Calculated properties

crystal, case, theory, nuclear quadrupole coupling constant (NQCC) of gallium-69 [MHz], ∫(ρ↑ − ρ↓) dV over the atom's Voronoi cell [electrons]
gallium nitride, "F-Mn pair (F_N–Mn_Ga), charge +1, spin 5/2, about Cs symmetry, nucleus: Ga with 4 N at 1.91 to 1.97 Å, 3.2 Å from the atom with the most spin, mean of 2 alike", DD-PBE0 on HSE06 geometries, 9.09, 0.009